DFT results

orthorhombic MgPtSi (Pnma, #62), compare: elements by BEEF-vdW → energy of formation ΔEf at the BEEF-vdW level -0.654 eV/atom, formation energy uncertainty from the BEEF-vdW ensemble 0.123 eV/atom
cubic PmMg15Sn8 (F-43m, #216), compare: mixture by BEEF-vdW → energy of formation ΔEf at the BEEF-vdW level -0.161 eV/atom, formation energy uncertainty from the BEEF-vdW ensemble 0.142 eV/atom, ensemble uncertainty of the reaction energy for formation from the competing phases 10 meV/atom, share of ensemble functionals that energetically favor it over the mixture of competing phases 0.0 %
CsRh4Zn2P2 (P4/mmm), compare: mixture by BEEF-vdW → energy of formation ΔEf at the BEEF-vdW level -0.558 eV/atom, formation energy uncertainty from the BEEF-vdW ensemble 0.055 eV/atom, ensemble uncertainty of the reaction energy for formation from the competing phases 16 meV/atom, share of ensemble functionals that energetically favor it over the mixture of competing phases 3 %
trigonal Li2BaCdAs2 (P3m1, #156), compare: elements by BEEF-vdW → energy of formation ΔEf at the BEEF-vdW level -0.783 eV/atom, formation energy uncertainty from the BEEF-vdW ensemble 0.124 eV/atom
monoclinic Na3LiGe2O6 (C2/m, #12), compare: mixture by BEEF-vdW → energy of formation ΔEf at the BEEF-vdW level -1.782 eV/atom, formation energy uncertainty from the BEEF-vdW ensemble 0.203 eV/atom, ensemble uncertainty of the reaction energy for formation from the competing phases 26 meV/atom, share of ensemble functionals that energetically favor it over the mixture of competing phases 0.0 %
rhombohedral BiMg2AlO6 (R3, #146), compare: mixture by BEEF-vdW → energy of formation ΔEf at the BEEF-vdW level -2.119 eV/atom, formation energy uncertainty from the BEEF-vdW ensemble 0.292 eV/atom, ensemble uncertainty of the reaction energy for formation from the competing phases 12 meV/atom, share of ensemble functionals that energetically favor it over the mixture of competing phases 0.0 %
monoclinic KTcO(PO4) (C2/c, #15), compare: mixture by BEEF-vdW → energy of formation ΔEf at the BEEF-vdW level -1.884 eV/atom, formation energy uncertainty from the BEEF-vdW ensemble 0.225 eV/atom, ensemble uncertainty of the reaction energy for formation from the competing phases 48 meV/atom, share of ensemble functionals that energetically favor it over the mixture of competing phases 6 %
hexagonal Hf2NbB4N (P6_3/mmc, #194), compare: mixture by BEEF-vdW → energy of formation ΔEf at the BEEF-vdW level -1.063 eV/atom, formation energy uncertainty from the BEEF-vdW ensemble 0.084 eV/atom, ensemble uncertainty of the reaction energy for formation from the competing phases 8 meV/atom, share of ensemble functionals that energetically favor it over the mixture of competing phases 1 %
cubic Mg2RhH6 (Fm-3m, #225), compare: mixture by BEEF-vdW → energy of formation ΔEf at the BEEF-vdW level -0.107 eV/atom, formation energy uncertainty from the BEEF-vdW ensemble 0.085 eV/atom, ensemble uncertainty of the reaction energy for formation from the competing phases 10 meV/atom, share of ensemble functionals that energetically favor it over the mixture of competing phases 0.0 %
Sr2RuH6 (Fm-3m), compare: elements by BEEF-vdW → energy of formation ΔEf at the BEEF-vdW level -0.543 eV/atom, formation energy uncertainty from the BEEF-vdW ensemble 0.124 eV/atom
ScCo3C (Pm-3m), compare: mixture by BEEF-vdW → energy of formation ΔEf at the BEEF-vdW level -0.236 eV/atom, formation energy uncertainty from the BEEF-vdW ensemble 0.097 eV/atom, ensemble uncertainty of the reaction energy for formation from the competing phases 58 meV/atom, share of ensemble functionals that energetically favor it over the mixture of competing phases 55 %
monoclinic ZrTa3N2 (Pc, #7), compare: mixture by BEEF-vdW → energy of formation ΔEf at the BEEF-vdW level -0.926 eV/atom, formation energy uncertainty from the BEEF-vdW ensemble 0.140 eV/atom, ensemble uncertainty of the reaction energy for formation from the competing phases 23 meV/atom, share of ensemble functionals that energetically favor it over the mixture of competing phases 2 %